First-principles data

Formula; Space group; Method; Calculated Eg [eV]
Zn3Ru6TaZr2; Cmmm, No. 65; hybrid DFT (HSE06); 0.00